alpha-Al2O3 (R-3c), interstitial H, in the lowest form on its migration path | r2SCAN meta-GGA (remark: not checked against measurements) | relaxation volume for q = +1, EF at the VBM: 3.2 Å^3 | V_rel (q = +1, EF = CBM): 11.2 Å^3
pristine Ru(0001), reaction Hf(OtBu)4 → C16H35HfO4* + H* (by C-H scission; Hf(OtBu)4 = tetrakis(tert-butoxo)hafnium) at a full inhibitor layer of butanal (bound by butanal → C4H7O* + ½ H2; 3.8 per nm²), 1.57 nm² cell, gas at 10 Pa | transition-state theory on r2SCAN+rVV10 (remark: not checked against measurements; the inhibitors move aside, over an unknown barrier; with estimated vibrations) | Arrhenius activation energy of the reaction from the adsorbed state at 250 °C: 1.63 eV | log10 A (s⁻¹), reaction from the adsorbed state, 250 °C: 11.4 | log k (base 10, k in s⁻¹) for the surface reaction from the adsorbed state at 250 °C: -4.3 | base-10 logarithm of the reverse rate coefficient in s⁻¹ at 250 °C: 12.1 | log10 of the fraction of impinging molecules that react at 250 °C: -15.6
bare Si(001)-2×1 surface, reaction SiHCl3(g) → SiCl3* + H* (dissociative adsorption) at neighbouring atoms of two dimers in one row (bare Ge and bare Ge), 2.36 nm² cell | HSE06-D3(BJ)//r2SCAN+rVV10 (remark: not checked against measurements; a state with two lone dangling bonds may have a lower, spin-polarized form) | reaction energy ΔE, separated reactants → product: -1.88 eV
Y-doped polar orthorhombic ZrO2 (Pca2₁) with Y on 6.25% of cation sites and charge-compensating vacancies on 1.56% of O sites, (111) film at -1% biaxial strain, one quasi-random Zr30Y2O63 cell | DFT-LDA (remark: not checked against measurements) | εr^S (static, mean): 24.4 | film k value (static, out-of-plane, fixed strain): 24.5 | direction-averaged optical permittivity: 5.40 | low-frequency dielectric constant along [100], the long axis, at constant strain: 20.5 | constant-strain static dielectric constant, b-axis component: 25.5 | clamped static relative permittivity along the polar axis c: 27.3
β-Si3N4(0001) surface terminated with 6.0 OH nm⁻² and 6.0 NH nm⁻², reaction N-H* + Hf(NMe2)4 → N-Hf(NMe2)3* + HNMe2 (Hf(NMe2)4 = tetrakis(dimethylamido)hafnium) at a full inhibitor layer of bis(dimethylamino)dimethylsilane (bound by SiMe2(NMe2)2 + H* → SiC4H12N* + C2H7N; 2.0 per nm²), less one molecule per cell,, 1.50 nm² cell, gas at 10 Pa | transition-state theory on rev-vdW-DF2//r2SCAN+rVV10 (remark: not checked against measurements; an unconfirmed saddle; other bonds change too; the slab has a lower form; with estimated vibrations) | log k (base 10, k in s⁻¹) for the surface reaction from the adsorbed state at 250 °C: -6.4
gas-phase dissociative ionization e⁻ + n-C4F9 → n-C3F7 + CF2⁺ + 2 e⁻, parent molecule: nonafluorobutyl radical | PBE0-D3(BJ)//ωB97X-D3(BJ) (remark: not checked against measurements) | minimum energy thermochemically required for the reaction at 0 K: 13.46 eV
the reaction NH2N* → NHN* + H* on Ir(111) | rev-vdW-DF2 | dTS(N-H), breaking bond: 1.48 Å | absolute value of the transition-state imaginary frequency, frozen slab: 866 1/cm | net adsorbate charge at the transition state from Bader analysis: -0.09 e | E_ZPE(TS) − E_ZPE(IS): -0.22 eV
hydrogenated silicon-rich silicon nitride (SRN, a-SiN:H, H atomic fraction 13%) represented by Si52N56H16, reaction Si-H + H2O → Si-OH + H2 of one molecule with one Si-H bond, at one 1.49 Å bond picked for a low transition state, with the attacked Si bonded to 1 H, 2 N and 1 Si, and the leaving H to 1 Si, in the product | r2SCAN+rVV10 (remark: the glass is a bond-switching model) | Si(attacked)–O(molecule) distance: 1.66 Å
Rh(C2H5)Cl2* → Rh(C2H4)Cl2* + H* on Al/Rh-terminated RhAl(110) | RPBE//rev-vdW-DF2 | forward activation barrier from the adsorbed reactant: 1.16 eV
scission of surface-bound CH2OH into surface-bound CH2 and OH on Cu(111) | r2SCAN+rVV10//rev-vdW-DF2 (remark: not checked against measurements) | reaction energy with each species adsorbed separately: -0.41 eV
gaseous InBr, name: indium monobromide | binary-encounter-Bethe (BEB) theory on Hartree-Fock orbitals with an ωB97M-V threshold (remark: not checked against measurements) | total electron-impact ionization cross section Q_ion(70 eV): 8.54 Å² | total electron-impact ionization cross section Q_ion(100 eV): 8.03 Å² | total electron-impact ionization cross section Q_ion(200 eV): 6.21 Å² | total electron-impact ionization cross section Q_ion(500 eV): 3.67 Å² | total electron-impact ionization cross section Q_ion(1000 eV): 2.24 Å²
metal-to-metal interface of fcc Rh(111) with an interfacial F dose of 7.1 × 10¹⁴ at/cm², listed from the bottom up, close-packed rows parallel, the two leads aligned | PBEsol + Landauer transport (remark: the same calculation in r2SCAN missed its lab check on sharp joins of pure metals; an idealized interface) | area-specific resistance: 0.397 fΩ m² | average electron reflection coefficient: 46.3 % | specific Landauer conductance (per unit area): 1.164 ×10¹⁵ S/m²
monoclinic zirconium(IV) oxide, C_O, charge +3, at a 3-fold site of O, C1 symmetry, local vibrational mode: the highest of 2 | r2SCAN meta-GGA (remark: its lab check passed, but had no case like this) | harmonic frequency ω: 1031 1/cm | harmonic frequency with ¹³C substituted for ¹²C at the defect C atom: 1007 1/cm | ω_harm (¹⁶O→¹⁸O, one O at 1.38 Å from defect C): 1014 1/cm
transition state of the gas-phase reaction Si(CH3)2(N(CH3)2)2 + Si(OH)(OSiH3)3 → Si(OH)(CH3)2(N(CH3)2) + Si(OSiH3)3(N(CH3)2), singlet path; second reactant: a molecular model of a lone silanol; surface modeled: silica | ωB97X-D3(BJ) | interatomic distance R(Si-N) of the cleaving bond: 2.02 Å | Mayer bond order of the scissile silicon–nitrogen bond: 0.62 | interatomic distance R(Si-O) of the cleaving bond: 1.84 Å | Mayer bond order of the scissile silicon–oxygen bond: 0.70 | Si-O distance (forming bond): 1.90 Å | Si–O Mayer bond order (forming bond): 0.60
gaseous SnH(OMe)3⁺, doublet, cation of: hydridotrimethoxotin | ωB97X-D3(BJ) | vibrational zero-point energy: 3.527 eV
isolated system of one neutral sodium atom and one neutral rubidium atom, lowest electronic state found, classical scattering by the repulsive part of the potential, by centre-of-mass energy | scalar-relativistic PBE0 (remark: not checked against measurements) | transport cross-section σtr at E = 100 eV: 3.43 Å² | transport cross-section σtr at E = 300 eV: 1.88 Å² | transport cross-section σtr at E = 1000 eV: 0.923 Å² | transport cross-section σtr at E = 3000 eV: 0.416 Å²
gaseous BCl2(SMe)⁻, doublet, anion of: dichloro(methanethiolato)borane | ωB97X-D3(BJ) | vibrational zero-point energy: 1.202 eV | lowest normal-mode frequency (harmonic): 59 1/cm | largest harmonic wavenumber: 3138 1/cm
surface-hydroxylated m-HfO2(-111) (2.3 OH_t and 2.3 OH_br per nm²), adsorbed product of the step O-H* + (O)2Hf(C5H5)(NMe2)* → (O)3Hf(C5H5)* + HNMe2 (earlier: HfCp(NMe2)3 binds at O-H and loses NMe2 as HNMe2, then the grafted group loses NMe2 as HNMe2 to another O-H), coverage 0.76 per nm² | r2SCAN on r2SCAN+rVV10 geometries (remark: the product may have lower forms) | E_vac(with adsorbate) − E_vac(without adsorbate): -0.38 eV
formation of surface-bound ethylcyclopentadienyl and SiH2 from adsorbed cyclo[C(CH2CH3)(SiH2)CHCHCHCH] on the Si termination of NiSi2(111) | optB88-vdW//rev-vdW-DF2 (remark: not checked against measurements) | reaction energy with each species adsorbed separately: -0.04 eV
amorphous InGaO_x (In/Ga = 2/1), In atom (bonded to 6 O; 3.63 Å from the defect) at interstitial H (charge -1; as H on metal; nearest metals In at 1.9 Å, In at 1.9 Å, In at 2.8 Å, In at 3.0 Å and In at 3.3 Å) | HSE06 on r2SCAN geometries (remark: such values missed their lab check, which had only other elements; a learned potential made the glass; usually not the lowest form at this charge; includes a lasting rearrangement of the glass) | C_Q(¹¹⁵In): -172 MHz
gas-phase ion-pair formation e⁻ + MoCpF → MoF⁺ + Cp⁻ + e⁻ | ωB97M-V//ωB97X-D3(BJ) (remark: not checked against measurements) | minimum energy thermochemically required for the reaction at 0 K: 10.10 eV
gas-phase dissociation SiCl2(OMe) → SiCl(OMe) + Cl | ωB97M-V//ωB97X-D3(BJ) (remark: not checked against measurements) | 0 K bond dissociation energy: 2.56 eV
amorphous SiO2 with 4.1 OH per nm², reaction O-H* + MoOF4 → O-MoOF3* + HF at a full inhibitor layer of bis(dimethylamino)dimethylsilane (bound by SiMe2(NMe2)2 + H* → SiC4H12N* + C2H7N; 2.1 per nm²), 1.45 nm² cell, gas at 10 Pa | transition-state theory on optB88-vdW//r2SCAN+rVV10 (remark: not checked against measurements; one patch of a glass that a learned potential made; the slab has a lower form; with estimated vibrations) | log10(r_net / s⁻¹) per site at 250 °C, competing reactions neglected: -2.4 | log10(r_net / s⁻¹) per site at 400 °C, competing reactions neglected: -2.1 | log10(r_net / s⁻¹) per site at 550 °C, competing reactions neglected: -1.8
gas-phase dissociative ionization e⁻ + GaMe2(vinyl) → GaMe2 + C2H3⁺ + 2 e⁻ | CCSD(T)//ωB97X-D3(BJ) (remark: not checked against measurements) | minimum energy thermochemically required for the reaction at 0 K: 12.30 eV
wurtzite gallium mononitride (P63mc), nearest-neighbor Zn_Ga–H_i pair, charge 0, C3v symmetry, local vibrational mode: the 2nd highest of 3, 2-fold degenerate | PBEsol at r2SCAN's lattice (remark: may lie within the host's longitudinal optical band) | harmonic frequency ω: 732 1/cm
interstitial H near the interface of Si2N2O on Si(001), 4.3 Å into the amorphous Si2N2O from interface 2, bonded to 1 N at charge +1, bonded to 2 Si at charge -1 | HSE06 hybrid DFT (remark: one site in one model; one charge is only metastable; its depth differs with its charge; this method missed its lab check) | trap energy ET − EV for the +1/-1 transition, referenced to the Si valence band: 1.20 eV | Ec − E(+1/-1), Si: -0.07 eV | (+1/-1) charge transition level above the a-Si2N2O VBM: 2.83 eV | thermodynamic transition level (+1/-1), energy below the conduction band minimum of amorphous Si2N2O: 2.18 eV
Mg+Si co-substituted GaN in the zinc blende structure (cation site fractions: Mg 16.7%, Si 16.7%), stress-free, one quasi-random Ga32Mg8Si8N48 cell | r2SCAN meta-GGA (remark: not checked against measurements) | a-axis lattice parameter: 4.470 Å
ZnO (P63mc), F on O's site at the I2 stacking fault on (0001), charge +1 | r2SCAN meta-GGA (remark: not checked against measurements) | dopant segregation energy at the site closest to the fault plane, taken from the side of the polar fault with the lower dopant energy, negative values meaning segregation is favored: 0.064 eV | minimum segregation energy over sites near the planar fault, for the side of the polar fault on which the defect has the lower energy, negative if bound to the fault: 0.000 eV
F_ad on the Ni/Si-terminated (111) facet of NiSi | detailed balance with unit sticking on rev-vdW-DF2 (remark: this method missed its lab check on binding energies) | log10 of the desorption rate constant in s⁻¹ at 200 °C: -45.0 | log10 of the desorption rate constant in s⁻¹ at 300 °C: -34.6 | log10 of the desorption rate constant in s⁻¹ at 400 °C: -27.3
fully OH-covered 4H-SiC(0001) with one OH on each top Si site, tricarbonyl(trimethylenemethane)ruthenium adsorbed, 0.98 nm² cell | HSE06-D3(BJ)//r2SCAN+rVV10 (remark: not checked against measurements; on the hexagonally stacked one of this polytype's two terraces) | molecular adsorption energy, E(surface + molecule) − E(surface) − E(molecule): -0.50 eV
hydrogenated silicon nitride glass (SiN:H, H atomic fraction 20%) represented by Si44N62H26, one CH4 molecule, at one cell's bottleneck, in a ring of 6 Si and 6 N atoms, centred 1.77 Å from the nearest atom of the undisturbed glass, closest contact H to H 1.62 Å | PBE0-D3(BJ) on r2SCAN+rVV10 geometries (remark: not checked against measurements; the glass is a bond-switching model) | permeation activation energy EP (maximum along the most favorable pathway through the glass, measured from the free gas): 3.45 eV | migration barrier from the lowest-energy site to the highest saddle point on the most favorable path through the glass: 3.18 eV
a-AlN, reaction Al-N + NH3 → Al-NH2 + H-N of one molecule with one Al-N bond, at one 1.86 Å bond picked for a low product, with the attacked Al bonded to 4 N, and the leaving N to 4 Al at angles of 94°, 101° and 139° to the bond | PBE0-D3(BJ) on r2SCAN+rVV10 geometries (remark: not checked against measurements; a learned potential made the glass; other bonds change too; the search is unsure in glasses with a metal; includes a lasting rearrangement of the glass) | ΔE(free molecule + empty glass → pre-reaction complex): 0.28 eV